Computed values

HSE run on MnFe (P-6m2), Al at the Fe position, 1 in 18 finished: density of states within about 0.4 eV of the Fermi level = 0.743 states/eV per atom
HISS run on Rb2PdH4 (P4_2/mnm), (100) surface, 8.7 Å film finished: theoretical band gap = 4.49 eV
SOGGA run on Ru2Ir2Co (R3m) (remark: doubtful: it includes the strain energy of another functional's geometry) finished: formation energy = 0.06 eV per atom
r2SCAN+SOC run on Y2Pd5Ge2 (P4/mmm) finished: theoretical band gap = 0.00 eV
DFT-LDA run on Y2AgZn4Al3 (P-4m2), neutral Zn vacancy (site 2 of 3), 30-atom cell, from the pure elements (remark: doubtful: it includes the strain energy of another functional's geometry) finished: formation energy = 1.35 eV
PBEsol0 run on chalcopyrite cadmium silicon diphosphide, vanadium at the Cd position, 1 in 10 (remark: doubtful) finished: theoretical widest gap near the Fermi level = 1.922 eV [measured: undoped CdSiP2 (chalcopyrite, I-42d): band gap 2.2 eV (0 K)]
r²SCAN run on CuHg2GaS4 (I-4), Ag at the Hg position (site 2 of 2), 25% Ag finished: theoretical widest gap near the Fermi level = 0.495 eV, theoretical gap between filled and empty levels = 0.000 eV
r²SCAN run on Ti3InAl2 (P4/mmm), (110) surface, 4.0 Å film finished: surface energy = 1.68 J/m²
optB88-vdW run on MnIr2Al4 (R-3m) finished: density of states within about 0.2 eV of the Fermi level = 0.319 states/eV per atom, spin polarisation near the Fermi level = -22.43 %, largest spin moment on one atom = 3.007 μB
GGA-PBEsol run on MgCd4S5 (I-4m2), (100) surface, 6.2 Å film finished: ionization potential = 5.85 eV
M06-HF run on CdI2-type silicon(IV) sulfide (P-3m1) finished: theoretical widest gap near the Fermi level = 6.739 eV, theoretical gap between filled and empty levels = 6.739 eV
DFT-LDA run on LuPb2 (I4/mmm), (101) surface, 14.5 Å film (remark: doubtful: it includes the strain energy of another functional's geometry) finished: surface energy = 0.80 J/m²
r2SCAN+SOC run on SnSi3 (P3m1), Al substituting for Sn (site 2 of 2), 1 in 8 finished: substitution energy = -0.18 eV
HSE run on CaLa2Ni4Ga2 (C2/m), (110) surface, 7.6 Å film finished: density of states within about 0.2 eV of the Fermi level = 0.426 states/eV per atom
PET-OMat-S (machine-learned potential) run on Sc4AsTe3 (Cmmm), Si at the As position, 1 in 4 finished: substitution energy = 1.03 eV
optB88-vdW run on Nb5SiAs2 (I4/mcm), (101) surface, 11.4 Å film finished: density of states within about 0.2 eV of the Fermi level = 0.620 states/eV per atom